Calculated properties

Within rigid-ion Morse (force field), TiZnMnO₄ [Imma, no. 74] (remark: without LO-TO splitting) is found to have a highest optical phonon frequency at Γ of 759 cm⁻¹.
Within PET-OMat-S (machine-learned potential), ordered W₀.₅Mo₀.₅ [Cmme, no. 67] (at 3 GPa) (remark: without LO-TO splitting) is found to have a highest optical phonon frequency at Γ of 251 cm⁻¹.
Within DFT (PBEsol), Al₂CoRh [P4/mmm, no. 123] (remark: without LO-TO splitting) is found to have a highest optical phonon frequency at Γ of 429 cm⁻¹.
Within MACE-MPA-0 (machine-learned potential), GeSi₂ [P3̄m1, no. 164] (+2.4% biaxial strain in the (0001) plane) (remark: without LO-TO splitting) is found to have a highest optical phonon frequency at Γ of 410 cm⁻¹.